First-principles data

gaseous Mn(iPr-amd), name: (N,N'-diisopropylacetamidinato)manganese
functional: G0W0@ωB97X-D3(BJ)//ωB97X-D3(BJ)
remark: not checked against measurements
binding energy of occupied level 13 (counted from the highest, with levels of like energy grouped): 12.2 eV
binding energy of occupied level 14 (counted from the highest, with levels of like energy grouped): 12.4 eV
binding energy of occupied level 15 (counted from the highest, with levels of like energy grouped): 12.5 eV
binding energy of occupied level 16 (counted from the highest, with levels of like energy grouped): 12.5 eV
binding energy of occupied level 17 (counted from the highest, with levels of like energy grouped): 12.8 eV
binding energy of occupied level 18 (counted from the highest, with levels of like energy grouped): 12.8 eV

gaseous Ni(OH)(Me-amd), name: (N,N'-dimethylacetamidinato)(hydroxo)nickel
functional: G0W0@ωB97X-D3(BJ)//ωB97X-D3(BJ)
remark: not checked against measurements
binding energy of occupied level 13 (counted from the highest, with levels of like energy grouped): 12.0 eV
binding energy of occupied level 14 (counted from the highest, with levels of like energy grouped): 12.0 eV
binding energy of occupied level 15 (counted from the highest, with levels of like energy grouped): 13.5 eV
binding energy of occupied level 16 (counted from the highest, with levels of like energy grouped): 13.7 eV
binding energy of occupied level 17 (counted from the highest, with levels of like energy grouped): 13.8 eV
binding energy of occupied level 18 (counted from the highest, with levels of like energy grouped): 14.2 eV

gaseous MnCp(C2H4)(CO)2, name: dicarbonyl(cyclopentadienyl)(ethylene)manganese
functional: G0W0@ωB97X-D3(BJ)//ωB97X-D3(BJ)
remark: not checked against measurements
binding energy of occupied level 13 (counted from the highest, with levels of like energy grouped): 15.5 eV
binding energy of occupied level 14 (counted from the highest, with levels of like energy grouped): 16.0 eV
binding energy of occupied level 15 (counted from the highest, with levels of like energy grouped): 17.9 eV
binding energy of occupied level 16 (counted from the highest, with levels of like energy grouped): 17.9 eV
binding energy of occupied level 17 (counted from the highest, with levels of like energy grouped): 18.4 eV
binding energy of occupied level 18 (counted from the highest, with levels of like energy grouped): 18.5 eV

gaseous PO(OH)2, name: dihydroxooxophosphorus
functional: G0W0@ωB97X-D3(BJ)//ωB97X-D3(BJ)
remark: not checked against measurements
binding energy of occupied level 13 (counted from the highest, with levels of like energy grouped): 30.4 eV
binding energy of occupied level 14 (counted from the highest, with levels of like energy grouped): 32.9 eV
binding energy of occupied level 15 (counted from the highest, with levels of like energy grouped): 34.0 eV

gaseous TaEtCl3, name: trichloro(ethyl)tantalum
functional: G0W0@ωB97X-D3(BJ)//ωB97X-D3(BJ)
remark: not checked against measurements
binding energy of occupied level 13 (counted from the highest, with levels of like energy grouped): 15.7 eV
binding energy of occupied level 14 (counted from the highest, with levels of like energy grouped): 20.4 eV
binding energy of occupied level 15 (counted from the highest, with levels of like energy grouped): 24.2 eV
binding energy of occupied level 16 (counted from the highest, with levels of like energy grouped): 24.8 eV
binding energy of occupied level 17 (counted from the highest, with levels of like energy grouped): 25.1 eV

gaseous SiCl(NMe2)2, name: chlorobis(dimethylamido)silicon
functional: G0W0@ωB97X-D3(BJ)//ωB97X-D3(BJ)
remark: not checked against measurements
binding energy of occupied level 13 (counted from the highest, with levels of like energy grouped): 14.5 eV
binding energy of occupied level 14 (counted from the highest, with levels of like energy grouped): 15.2 eV
binding energy of occupied level 15 (counted from the highest, with levels of like energy grouped): 15.5 eV
binding energy of occupied level 16 (counted from the highest, with levels of like energy grouped): 15.8 eV
binding energy of occupied level 17 (counted from the highest, with levels of like energy grouped): 16.3 eV
binding energy of occupied level 18 (counted from the highest, with levels of like energy grouped): 17.4 eV

gaseous Zn(NHtBu), name: (tert-butylamido)zinc
functional: G0W0@ωB97X-D3(BJ)//ωB97X-D3(BJ)
remark: not checked against measurements
binding energy of occupied level 13 (counted from the highest, with levels of like energy grouped): 15.2 eV
binding energy of occupied level 14 (counted from the highest, with levels of like energy grouped): 15.2 eV
binding energy of occupied level 15 (counted from the highest, with levels of like energy grouped): 15.7 eV
binding energy of occupied level 16 (counted from the highest, with levels of like energy grouped): 16.8 eV
binding energy of occupied level 17 (counted from the highest, with levels of like energy grouped): 16.9 eV
binding energy of occupied level 18 (counted from the highest, with levels of like energy grouped): 18.1 eV

gaseous Ni(allyl)(hfac), name: (allyl)(hexafluoroacetylacetonato)nickel
functional: G0W0@ωB97X-D3(BJ)//ωB97X-D3(BJ)
remark: not checked against measurements
binding energy of occupied level 13 (counted from the highest, with levels of like energy grouped): 14.7 eV
binding energy of occupied level 14 (counted from the highest, with levels of like energy grouped): 14.8 eV
binding energy of occupied level 15 (counted from the highest, with levels of like energy grouped): 15.1 eV
binding energy of occupied level 16 (counted from the highest, with levels of like energy grouped): 15.4 eV
binding energy of occupied level 17 (counted from the highest, with levels of like energy grouped): 15.6 eV
binding energy of occupied level 18 (counted from the highest, with levels of like energy grouped): 15.8 eV